{"formula": "Ba2O9SrTi3", "sg": "Amm2, no. 38", "case": "(010) in-plane biaxial strain of -4.5%", "xc": "GGA-PBEsol", "electron effective mass [m_e]": 0.73}
{"formula": "C22H12N2O2S", "sg": "P-1, no. 2", "xc": "rev-vdW-DF2", "remark": "doubtful", "electron effective mass [m_e]": 5.45}
{"formula": "orthorhombic Sb2Se3", "sg": "Pnma, no. 62", "case": "+3% [001]/[010] shear strain", "xc": "r2SCAN+D3(BJ)", "electron effective mass [m_e]": 0.35, "measured": "unstrained Sb2Se3 (Pnma): electron mass 2.2 m_e"}
{"formula": "Br3TlYb", "sg": "Pm-3m, no. 221", "xc": "GGA-PBEsol", "electron effective mass [m_e]": 0.43}
{"formula": "NaAgI6", "sg": "P-1", "case": "+0.75% biaxial strain in the (001) plane", "xc": "r²SCAN", "electron effective mass [m_e]": 1.31}
{"formula": "ordered MgMnS1.5Se0.5", "sg": "Cm, no. 8", "case": "uniaxial strain ∥ [001]: +3%", "xc": "r²SCAN", "electron effective mass [m_e]": 1.39}
{"formula": "ordered Cs0.4Na0.2Li0.4Br", "sg": "P1, no. 1", "case": "uniaxial strain ∥ [100]: -1.5%", "xc": "r²SCAN", "electron effective mass [m_e]": 0.39}
{"formula": "Mg2C3", "sg": "Pnnm", "case": "+2% biaxial strain in the (001) plane, other dimensions held", "xc": "LMBJ", "electron effective mass [m_e]": 0.52}
{"formula": "ordered Mg0.6Hg0.4Se0.2Te0.8", "sg": "R3m, no. 160", "case": "lattice fixed to that of Cd3Hg2SeTe4", "xc": "GGA-PBEsol", "electron effective mass [m_e]": 0.05}
{"formula": "CaHf3O9Sr2", "sg": "Pm, no. 6", "xc": "r²SCAN", "electron effective mass [m_e]": 0.71}
{"formula": "BiCa2NbO6", "sg": "C2/m, no. 12", "xc": "GGA-PBEsol", "electron effective mass [m_e]": 0.47}
{"formula": "coesite (O2Si)", "case": "(010) in-plane biaxial strain of +0.8%", "xc": "r²SCAN", "electron effective mass [m_e]": 0.47, "measured": "O2Si (amorphous): electron mass 0.5 m_e (film, tunnelling effective mass, thermally grown thin oxide, Fowler-Nordheim tunnelling)"}